Simulation summary

crystal & symmetry & case & functional & remark & result \\
\hline
NH-terminated TiN(111) (1 ML of NH on the sites of the next N layer) & - & In atom (in C2H6In; bonded to 2 C, and to 2 N of the surface) of the adsorbed product of the step N-H* + InMe3 → N-InMe2* + CH4, surface coverage 1.08 nm⁻² & RPBE ΔSCF on r2SCAN+rVV10 geometries & not checked against measurements; an idealized termination; the product may have lower forms; the hole is probably overscreened in this small cell & work-function-corrected In 3d5/2 core-level shift relative to In bonded to 3 C in gaseous InMe3 (adsorbate-free surface Φ added) -3.38 eV \\
amorphous Ga2O3 & - & Ga atom (bonded to 4 O; 3.95 Å from the defect) at interstitial H (charge -1; as H on metal; nearest metals Ga at 1.7 Å, Ga at 1.8 Å, Ga at 2.6 Å, Ga at 2.9 Å and Ga at 3.2 Å) & HSE06 on r2SCAN geometries & such values missed their lab check; a learned potential made the glass; usually not the lowest form at this charge; the sign means little, as η is near 1 & ⁷¹Ga quadrupole coupling C_Q (eQV_zz/h) 20.9 MHz \\
initially bare W(110), then modified (added F: 7.1 per nm²) & - & recoil ejection of WF from the surface, kick along the outward normal to the group WF as a whole with ligands that it shared with its neighbours, which has 10 W-W, 1 W-F and 1 F-W bonds to the surface and whose W lies 1.55 Å below the highest atom, 0.85 nm² cell at 0 K & r²SCAN & - & average Bader charge on the bonded F neighbours prior to recoil -0.70 e; average Bader charge on the bonded W neighbours prior to recoil 0.20 e \\
one Li atom on free-standing monolayer h-BN with a single B vacancy, at 4% biaxial tension & - & where it lands, in a periodic sheet of 71 atoms & HSE06+rVV10 on r2SCAN+rVV10 geometries & - & HOMO level, with the atom-side vacuum level as zero -6.16 eV; LUMO level, with the atom-side vacuum level as zero -4.42 eV \\
an extra Mo atom in amorphous La2Si2O7 & - & Fermi level at mid-gap & r²SCAN & not checked against measurements; a learned potential made the glass; a higher charge may be more stable & most stable charge state 4 e \\
bare rutile SnO2(110) & - & reaction Sn* + 2 Zn(CH3)2(g) → [2 Zn in Sn's place]* + Sn(CH3)4(g) at a top Sn atom (originally bonded to 5 O), 1.29 nm² cell & RPBE//r2SCAN+rVV10 & not checked against measurements; sensitive to the slab's thickness & reaction energy of the conversion -0.43 eV \\
Sc/Mo co-doped tetragonal ZrO2 (P42/nmc) with 12.5% Sc and 6.25% Mo on the cation sites & - & stress-free, Zr26Sc4Mo2O64 SQS supercell, one configuration & r²SCAN & the same calculation in r2SCAN+rVV10 missed its lab check & total energy relative to the ferroelectric orthorhombic phase (Pca21) -3.5 meV per formula unit \\
CoSi2 & Fm-3m & Cr migration by the vacancy mechanism, on Co's site, paired with a vacancy of Co & r²SCAN & - & net Bader charge of the Cr atom in the transition state 0.38 e; Cr magnetic moment at the saddle point 0.08 Bohr magnetons; transition-state relaxation volume 4.9 Å³; minimum Cr-Si distance at the transition state 2.27 Å; minimum Cr-Co distance at the transition state 2.65 Å \\
a-In-Ga-O (cation ratio In:Ga = 3:1) & - & In atom (neighbours O at 2.09, 2.11, 2.17 and 2.21 Å; H at 1.86 Å; nearest metal Ga at 3.40 Å; 1.86 Å from the defect) at an O vacancy with one H 2.6 Å away (charge 0; as H on metal; the missing O was bonded to 2 In and 1 Ga; the metals nearest to the vacant site are Ga at 1.9 Å, In at 2.3 Å, In at 2.3 Å, Ga at 3.0 Å and In at 3.4 Å) & HSE06 on r2SCAN geometries & a learned potential made the glass; this form is never the stable one in HSE06 & s-channel spin population in the atom's projector augmented-wave sphere -0.004 electrons; p component of the local spin magnetization in the PAW sphere 0.002 electrons; d-orbital spin population in the atom's PAW sphere 0.005 electrons \\
4H-silicon carbide & - & pair made of As at the Si position and Mg at the Si position, 4H polytype, charge -1, C1 symmetry, local vibrational mode: the 3rd highest of 5, mostly of atoms other than the defect's Mg, in a phonon gap & PBEsol at r2SCAN's lattice & its lab check passed, but had no case like this; the structure may be metastable in r2SCAN & harmonic vibrational frequency 692 cm⁻¹ \\
α-cristobalite SiO2(101) with 4.9 Si-H per nm² & - & C atom (in C2H5O2; bonded to H, 2 O and C) of reacted acetic acid (turned into C2H5O2 (with H from the slab, on Si)), coverage 0.61 per nm² & r2SCAN+rVV10 & other products may be lower & bond length d(C-H) 1.09 Å; minimum C–O bond length 1.40 Å; C-O bond length (max) 1.43 Å; d(C–C) 1.51 Å; height h above the top non-H atom of the adsorbate-free slab 2.1 Å \\
V-doped 4H-SiC (P6₃mc, 1.3×10²¹ cm⁻³, 2.78% of C sites substituted) & - & periodic array of neutral dopants, site beside 4 Si (hexagonal), at the undoped r2SCAN lattice, second-lowest competing form, site symmetry 3m & r²SCAN & not checked against measurements & energy relative to the preferred form with site symmetry m 0.44 eV; mean V nearest-neighbour bond length 2.295 Å; d_min(V–NN) 2.172 Å; largest distance from V to a nearest neighbor 2.843 Å; V displacement from the substitutional site 1.20 Å; net magnetisation per impurity atom 1 Bohr magnetons \\
AlN (aluminum nitride) & - & Pt at the Al position, N↑ − N↓ equivalent to 2 μB at q = +1 and 3 μB at q = 0 & DD-r2SCAN & such values missed their lab check & E_rel (q = +1, from the q = 0 geometry) 0.74 eV; Huang–Rhys factor in charge state +1, starting from the geometry of charge state 0 25; effective phonon energy ħΩ in charge state +1, along the +1/0 configuration coordinate 24 meV; E_rel (q = 0, from the q = +1 geometry) 0.87 eV; Huang–Rhys factor in charge state 0, starting from the geometry of charge state +1 28; effective phonon energy ħΩ in charge state 0, along the +1/0 configuration coordinate 26 meV \\
Si3N4(0001) (β phase) covered by NH2 at 6.0 per nm² and NH at 6.0 per nm² & - & etch step (*N)2(*NH)Si(NH2) + HF(g) → (*N)(*NH)SiF(NH2) + *NH (HF breaking the Si-N back bond (to *N), with a neighbouring group of the surface as the proton's relay), 1.50 nm^2 surface supercell & HSE06-D3(BJ)//r2SCAN+rVV10 & not checked against measurements & energy of reaction, separated reactants to product -0.03 eV; energy of reaction at the most stable site found, referenced to the separated reactants -0.21 eV \\
a-In-Zn-O (cation ratio In:Zn = 1:3) & - & Zn atom (bonded to 4 O; 3.55 Å from the defect) at an O vacancy with one H 3.4 Å away (charge -1; as H on metal; the missing O was bonded to 4 Zn; the metals nearest to the vacant site are In at 1.8 Å, Zn at 1.9 Å, Zn at 1.9 Å, Zn at 2.7 Å and Zn at 3.1 Å) & r²SCAN & not checked against measurements; a learned potential made the glass; it may ionize in a larger cell; metals trap two of the electrons, and in HSE06 such forms are almost never as stable as charge +1; without the cell's charged background, about 0.2 eV higher per unit of positive charge; with the core hole its sign may differ & ΔEB(Zn 1s, initial state) with respect to the pristine-film Zn average 0.18 eV; initial-state Zn 1s core-level binding energy shift relative to the same atom in the defect-free structure 0.01 eV \\
GeSi3 & P-4m2 & Mg at the Si position, ordered alloy, Wyckoff 2g, site coordination 2 Si + 2 Ge, d_avg = 2.38 Å & HSE06 & may be too deep; a charge may not be stable; this method missed its lab check & trap level Et − Ev (-/2-) 0.66 eV; trap depth Ec − Et (-/2-) 0.25 eV \\